DFT results

- HfZr2Al (P4/mmm): r²SCAN Zr NQCC (absolute value) 5.56 MHz, highest zero-field quadrupole resonance frequency of the Zr nuclei 1.67 MHz, EFG tensor eigenvalue V_zz for Al -1.98 ×10²¹ V/m², EFG asymmetry parameter η at the Al site 0.00, Al NQCC (absolute value) 7.03 MHz, highest zero-field quadrupole resonance frequency of the Al nuclei 2.11 MHz
- Ca2Ir2Al (C2/c): r²SCAN Al NQCC (absolute value) 12.2 MHz, highest zero-field quadrupole resonance frequency of the Al nuclei 3.41 MHz